Calculated properties

At the HSE06+BSE level, CsC2O2 (C2/m) (+2.4% uniaxial strain along [010]) shows an electron–hole binding energy of the lowest direct excitonic state of 2.932 eV.
According to G0W0+BSE, NaLiTeO<sub>4</sub> (I-4) has an electron–hole binding energy of the lowest direct excitonic state of 2.684 eV, a photon energy of the first optically allowed exciton resonance of 5.386 eV and a n<sub>BSE</sub>(589 nm) of 1.583.
At the HSE06+BSE level, Rb<sub>2</sub>TlPO<sub>4</sub> (Imm2) shows an electron–hole binding energy of the lowest direct excitonic state of 1.013 eV, a photon energy of the first optically allowed exciton resonance of 4.182 eV and a n<sub>BSE</sub>(589 nm) of 1.916.
At the HSE06+BSE level, Rb<sub>2</sub>ZrBr<sub>6</sub> (Fm-3m) shows an electron–hole binding energy of the lowest direct excitonic state of 1.497 eV and a photon energy of the first optically allowed exciton resonance of 2.689 eV.
According to HSE06+BSE, SiSSe (Cmmm) has an electron–hole binding energy of the lowest direct excitonic state of 0.680 eV.
According to HSE06+BSE, hexagonal BN (+4.5% [1-100]/[0001] shear strain) has an electron–hole binding energy of the lowest direct excitonic state of 0.699 eV, a photon energy of the first optically allowed exciton resonance of 5.190 eV and a n<sub>BSE</sub>(589 nm) of 2.182. As measured, unstrained BN (hBN, P63/mmc) has an exciton binding energy of 149 meV (single crystal, optical absorption and cathodoluminescence). As measured, unstrained BN (hexagonal (graphite-like), P63/mmc) has a refractive index of 1.8 (300 K, infrared).
According to HSE06+BSE, Sr<sub>2</sub>CdC<sub>3</sub>N<sub>6</sub> (C2/m) has an electron–hole binding energy of the lowest direct excitonic state of 1.014 eV and a n<sub>BSE</sub>(589 nm) of 1.953.
According to HSE06+BSE, beta-Al2TiO5 (Cmcm) has an electron–hole binding energy of the lowest direct excitonic state of 1.094 eV, a photon energy of the first optically allowed exciton resonance of 3.959 eV and a n<sub>BSE</sub>(589 nm) of 2.050. In the lab, it shows a refractive index of 2.06 (at 589 nm, greatest principal value).
At the HSE06+BSE level, Cs<sub>2</sub>O<sub>8</sub>IBr (I-4m2) shows an electron–hole binding energy of the lowest direct excitonic state of 3.271 eV and a photon energy of the first optically allowed exciton resonance of 2.946 eV.
At the HSE06+BSE level, HfThCl<sub>8</sub> (I-4m2) (remark: doubtful) shows an electron–hole binding energy of the lowest direct excitonic state of 1.028 eV, a photon energy of the first optically allowed exciton resonance of 4.003 eV and a n<sub>BSE</sub>(589 nm) of 2.107.
At the HSE06+BSE level, MgSeO<sub>4</sub> (I-4) (biaxially strained by +0.75% in the (001) plane) shows an electron–hole binding energy of the lowest direct excitonic state of 2.970 eV, a photon energy of the first optically allowed exciton resonance of 4.704 eV and a n<sub>BSE</sub>(589 nm) of 1.566.
According to HSE06+BSE, BeO (P6<sub>3</sub>/m) has an electron–hole binding energy of the lowest direct excitonic state of 0.817 eV, a photon energy of the first optically allowed exciton resonance of 7.427 eV and a n<sub>BSE</sub>(589 nm) of 1.692. When BeO (hexagonal, P63mc) is measured, the refractive index is 1.72 (at 589 nm). When BeO (wurtzite, P63mc) is measured, the exciton binding energy is 175 meV, or 0.175 eV.
According to HSE06+BSE, scheelite-type BaMoO<sub>4</sub> has an electron–hole binding energy of the lowest direct excitonic state of 2.018 eV, a photon energy of the first optically allowed exciton resonance of 3.813 eV and a n<sub>BSE</sub>(589 nm) of 1.955.
According to HSE06+BSE, SrAl2Ge2O8 (P-3) has an electron–hole binding energy of the lowest direct excitonic state of 0.989 eV, a photon energy of the first optically allowed exciton resonance of 4.880 eV and a n<sub>BSE</sub>(589 nm) of 1.717.
According to HSE06+BSE, Mg<sub>2</sub>SiO<sub>4</sub> (P-3m1) ((0001) in-plane biaxial strain of +3%, no out-of-plane cell relaxation) has an electron–hole binding energy of the lowest direct excitonic state of 0.730 eV and a n<sub>BSE</sub>(589 nm) of 1.721. Experiment gives unstrained Mg2SiO4 (forsterite) a refractive index of 1.67 (at 589 nm, single value for birefringent crystal).
At the HSE06+BSE level, RbI (F-43m) shows an electron–hole binding energy of the lowest direct excitonic state of 1.329 eV, a photon energy of the first optically allowed exciton resonance of 3.534 eV and a n<sub>BSE</sub>(589 nm) of 1.735. In experiments on RbI (Fm-3m), the refractive index is 1.62 (wavelength region 1-8 um, derived from dielectric constant). In experiments on RbI (phase not stated), the exciton binding energy is 0.58 eV (10 K).
At the HSE06+BSE level, HfF<sub>4</sub> (Fdd2) shows an electron–hole binding energy of the lowest direct excitonic state of 3.771 eV, a photon energy of the first optically allowed exciton resonance of 7.325 eV and a n<sub>BSE</sub>(589 nm) of 1.523.
At the HSE06+BSE level, KNa<sub>2</sub>YCl<sub>6</sub> (R3) shows an electron–hole binding energy of the lowest direct excitonic state of 2.112 eV, a photon energy of the first optically allowed exciton resonance of 5.140 eV and a n<sub>BSE</sub>(589 nm) of 1.759.
According to HSE06+BSE, NaLa2TaO6 (R3) (remark: doubtful) has an electron–hole binding energy of the lowest direct excitonic state of 0.988 eV, a photon energy of the first optically allowed exciton resonance of 5.048 eV and a n<sub>BSE</sub>(589 nm) of 2.128.
According to HSE06+BSE, Al<sub>2</sub>PTaO<sub>8</sub> (Cmmm) has an electron–hole binding energy of the lowest direct excitonic state of 0.722 eV.
At the HSE06+BSE level, NaSrInF<sub>6</sub> (P312) (pressure: 10 GPa) shows an electron–hole binding energy of the lowest direct excitonic state of 1.835 eV, a photon energy of the first optically allowed exciton resonance of 6.230 eV and a n<sub>BSE</sub>(589 nm) of 1.536.
According to HSE06+BSE, CsLiSnCl<sub>6</sub> (P312) has an electron–hole binding energy of the lowest direct excitonic state of 2.241 eV and a photon energy of the first optically allowed exciton resonance of 2.857 eV.
At the HSE06+BSE level, K<sub>2</sub>CaH<sub>3</sub>F (Immm) (biaxially strained by +1% in the (001) plane) shows an electron–hole binding energy of the lowest direct excitonic state of 1.194 eV, a photon energy of the first optically allowed exciton resonance of 3.310 eV and a n<sub>BSE</sub>(589 nm) of 1.877.
At the HSE06+BSE level, Rb<sub>4</sub>HCl<sub>2</sub>Br (P2/m) shows an electron–hole binding energy of the lowest direct excitonic state of 1.417 eV, a photon energy of the first optically allowed exciton resonance of 3.315 eV and a n<sub>BSE</sub>(589 nm) of 1.824.